At the HSE12s level, C2H6Zn (No. 14) (pressurized to 4 GPa) shows an average electron effective mass of 0.87 mₑ.
At the rev-vdW-DF2 level, Pt3TeS3Se2 (P3m1) shows a formation energy of -0.40 eV per atom.
At the HSE06 hybrid DFT level, a 2D form of S3 Sn1 Te1 Ti1 (remark: doubtful) shows a WF of 5.69 eV.
According to DFT-LDA, In3 Sc5 (No. 65) has a D(E) averaged from about 0.2 eV below to about 0.2 eV above EF of 1.352 states/eV per atom.